r2SCAN+rVV10 gives monoclinic CH6N2OS in No. 14 a formation energy per atom of -0.48 eV/atom.

r2SCAN+U predicts that orthorhombic AlBa5Mo2O11 in No. 62 has a formation energy per atom of -2.87 eV/atom.

r2SCAN+rVV10 gives rhombohedral Br6K2ScTl in No. 146 a formation energy per atom of -1.75 eV/atom.

r2SCAN meta-GGA predicts that Ba4Sr5Ir in I4/mmm has a formation energy per atom of -0.09 eV/atom.

r2SCAN meta-GGA predicts that ZrTaAlC in P-3m1 has a formation energy per atom of -0.64 eV/atom.

r2SCAN meta-GGA predicts that orthorhombic BeO3Sr2 in No. 64 has a formation energy per atom of -2.97 eV/atom.

r2SCAN+U predicts that orthorhombic CuMo3O10·H2O in No. 62 has a formation energy per atom of -1.60 eV/atom.

r2SCAN+rVV10 gives rhombohedral AsBr6LiNa2 in No. 146 a formation energy per atom of -1.22 eV/atom.

r2SCAN meta-GGA gives tetragonal AlGe4La2Pt3 in No. 115 a formation energy per atom of -0.97 eV/atom.

r2SCAN+rVV10 predicts that monoclinic Au5Sb2Sn2 in No. 12 has a formation energy per atom of 0.04 eV/atom.

r2SCAN meta-GGA predicts that Ta6NbW in Cmmm has a formation energy per atom of -0.02 eV/atom.

r2SCAN+U gives cubic Nb3O12Sr4V in No. 229 a formation energy per atom of -3.18 eV/atom.

r2SCAN+rVV10 predicts that SrB2Se4 in R-3 has a formation energy per atom of -0.77 eV/atom.

r2SCAN+U gives monoclinic CoCuNiO4 in No. 12 a formation energy per atom of -0.99 eV/atom.

r2SCAN+rVV10 predicts that monoclinic C6H8Cl2N2Pd in No. 13 has a formation energy per atom of -0.24 eV/atom.

r2SCAN meta-GGA predicts that tetragonal Ga8Mn4Sc in No. 139 has a formation energy per atom of -0.25 eV/atom.

r2SCAN+rVV10 predicts that monoclinic Ba6Br2P2S in No. 12 has a formation energy per atom of -1.77 eV/atom.

r2SCAN+rVV10 predicts that monoclinic Rb3S6Sc2U in No. 12 has a formation energy per atom of -1.92 eV/atom.

r2SCAN meta-GGA predicts that hexagonal CuNi6Sb in No. 187 has a formation energy per atom of 0.00 eV/atom.

r2SCAN meta-GGA gives monoclinic Be2F8MgSr in No. 12 a formation energy per atom of -3.77 eV/atom.

r2SCAN meta-GGA predicts that rhombohedral Fe8Hf3Si in No. 160 has a formation energy per atom of -0.19 eV/atom.

r2SCAN meta-GGA predicts that InGa3Sn2 in Cmcm has a formation energy per atom of 0.10 eV/atom.

r2SCAN meta-GGA predicts that orthorhombic CdO11P3Ra2 in No. 44 has a formation energy per atom of -2.57 eV/atom.

r2SCAN meta-GGA predicts that tetragonal GaIrSc2 in No. 123 has a formation energy per atom of -0.88 eV/atom.